First-principles data

According to DD-r2SCANH, the Sb_S defect (next to 1 Cu and 1 S) in orthorhombic CuCsS₄ (No. 19) (substituted fraction x = 1/32) (remark: doubtful) has a calculated largest gap near EF of 1.868 eV. According to hybrid DFT (HSE06), the As_Se defect in orthorhombic HgCd₃S₃Se (No. 38) (substituted fraction x = 1/4) (remark: doubtful: a missing or small moment may come from starting with too little spin, or none) has a calculated HOMO-LUMO gap of 0.000 eV. At the DFT (r2SCAN) level, orthorhombic Zn₂AlIr₆Nb₃Ca₃ (No. 22) shows a volumetric mass density of 9.890 g/cm3, a mean nearest-neighbour (NN) spacing of 2.669 Å, a cell length a of 5.858 Å, a unit cell dimension b of 11.15 Å, a cell length c of 17.58 Å and a mean interatomic distance between aluminum and its 4 nearest neighbouring atoms of 2.526 Å. At the DFT (PBEsol) level, orthorhombic AuAgCs₂Br₅Cl (No. 42) shows a volume per atom of 31.9 Å3/atom. At the optB88-vdW level, tetragonal Al₂W₂Mo₃Ta (No. 107) shows a N(E) within ~0.4 eV of EF of 0.926 states/eV per atom and an alloy formation enthalpy from the P4/mmm parent compounds Ta₂WAl and Mo₂WAl of 22.52 meV/atom. According to DFT (PBEsol), the orthorhombic ZrLu₂O₅ (110) surface (No. 63) (slab thickness = 7.6 Å) has a γ_surf of 0.87 J m⁻². At the DFT (r2SCAN) level, the Zr_Hf defect (14-fold site) in rhombohedral AlRu₄Hf₃ (No. 166) (substituted fraction x = 1/12) shows a N(E) within ~0.4 eV of EF of 0.389 states/eV per atom. According to DFT-LDA, the (110) surface of Zr4CrZn3 (P4/mmm) (9.3 Å film) has a N(E) within ~0.2 eV of EF of 0.955 states/eV per atom, a spin polarization near EF of -15.65 % and a maximum local spin moment of 1.868 Bohr magnetons. At the PET-OMAD-S (machine-learned potential) level, tetragonal Ag₄PdCa₅ (No. 123) shows a Voigt–Reuss–Hill shear modulus of 20.81 GPa, a Young's modulus (Voigt–Reuss–Hill average) of 53.97 GPa, an elastic tensor component C11 of 66.23 GPa, an elastic tensor component C12 of 33.68 GPa, an elastic tensor component C13 of 33.58 GPa and an elastic tensor component C33 of 64.26 GPa. According to DFT (r2SCAN), the monoclinic Mo₈Nb₂Hf (110) surface (No. 12) (slab thickness = 9.3 Å) has a work function φ of 3.71 eV. According to DFT (PBEsol), the rhombohedral BiGaTe₂ (101̄0) surface (No. 166) (slab thickness = 7.6 Å) has a γ_surf of 0.40 J m⁻². According to vdW-DF3-opt2, tetragonal InTi₃ (No. 139) has a N(E) within ~0.2 eV of EF of 0.980 states/eV per atom and an average band velocity magnitude at EF of 2.375 10⁵ m/s. According to r2SCAN+D3(BJ)-ATM, a neutral V vacancy in CrVO4-type PVO4 (Cmcm) (36-atom cell, from the pure elements) (remark: not the ground state; doubtful: it includes the strain energy of another functional's geometry) has a formation energy E_f of 6.52 eV. At the vdW-DF2 level, trigonal Al₃Y₉S₂O (No. 164) shows a ΔEf of -1.01 eV per atom. At the DFT (PBEsol) level, cubic NiMn₂Cr (No. 225) (remark: doubtful; without LO-TO splitting) shows a highest-frequency Γ mode without LO–TO splitting of 259 1/cm. At the MACE-MPA-0 (machine-learned potential) level, orthorhombic Sn₂InAu₄ (No. 55) (remark: doubtful: it relaxed to a cell whose proportions differ from the given one's by over 8%; without LO-TO splitting) shows a highest-frequency Γ mode without LO–TO splitting of 133 1/cm. According to optB88-vdW, Nb substituting for Pt in PtTe2 (C2/m) (1 in 12) (remark: doubtful: it includes the strain energy of another functional's geometry) has a substitutional energy of 0.32 eV. At the HISS level, CuInS2 (Pna21) shows a calculated band gap of 1.86 eV. In experiments on CuInS2 (chalcopyrite, I-42d), the band gap is 1.53 eV (300 K). At the PET-OMat-S (machine-learned potential) level, orthorhombic PtNiPdSi₂ (No. 26) shows a ΔEf of -0.49 eV per atom. According to PET-OMat-S (machine-learned potential), the wurtzite-derived BeSiN₂ (010) surface (slab thickness = 14.4 Å) has a γ_surf of 2.39 J m⁻². At the DFT-LDA level, the Se_S defect in a sheet of In₂TeS (substituted fraction x = 1/9) (remark: doubtful) shows a CBM depth below vacuum of 4.93 eV. At the HSE12s level, the tetragonal RhLaAsF (101) surface (No. 129) (slab thickness = 7.3 Å) (remark: doubtful: it includes the strain energy of another functional's geometry) shows a γ_surf of 1.07 J m⁻². According to SOGGA11, the V_As⁰ defect in monoclinic PtNaCsAs₂ (No. 15) (30-atom host supercell) (remark: doubtful: the moment doesn't fit the electron count, so bands are partly filled on this k-mesh) has a net spin magnetic moment per cell of 0.525 Bohr magnetons and a maximum local spin moment of 0.080 Bohr magnetons. At the r2SCAN+rVV10 level, the Ir_Co defect in monoclinic Ni₂CoFeB₂ (No. 8) (substituted fraction x = 1/6) shows a N(E) within ~0.4 eV of EF of 0.641 states/eV per atom, a spin polarization near EF of -55.26 % and a maximum local spin moment of 2.774 Bohr magnetons. According to DFT (r2SCAN), the Co_Ni⁰ defect (site 4 of 5) in orthorhombic Ni₅Co₃ (No. 25) (32-atom host supercell) has a mean radial displacement of the defect's first coordination shell (positive outward) of -0.003 Å and a max. displacement of host atoms of 0.018 Å. At the DFT (r2SCAN) level, tetragonal Zn₂Co₅Mn (No. 139) shows a compression modulus of 159 GPa. At the hybrid DFT (HSE06) level, the tetragonal Bi₂Ni₂HfMg (110) surface (No. 122) (slab thickness = 4.4 Å) shows a calculated direct band gap of 0.496 eV. At the DFT-LDA level, the Sn_Bi defect in tetragonal BiTi₂ (No. 139) (substituted fraction x = 1/10) (remark: doubtful: it includes the strain energy of another functional's geometry) shows a substitutional energy of -0.39 eV. According to hybrid DFT (HSE06), the trigonal SnGeSiO₆ (112̄0) surface (No. 149) (slab thickness = 4.8 Å) has a calculated band gap of 3.40 eV. According to r2SCAN+rVV10, the tetragonal Ni₄Sc₅Mg (110) surface (No. 123) (slab thickness = 4.5 Å) has a work function φ of 3.34 eV. At the hybrid DFT (HSE06) level, the monoclinic Ni₅Fe₂ (001) surface (No. 15) (slab thickness = 12.7 Å) shows a N(E) within ~0.2 eV of EF of 0.199 states/eV per atom, a spin polarization near EF of 8.03 % and a maximum local spin moment of 3.392 Bohr magnetons. According to DFT (PBEsol), the (100) surface of anti-B-sesquioxide-type Mg3N2 (C2/m) (15.3 Å film) has an ionization potential (IP) of 4.20 eV.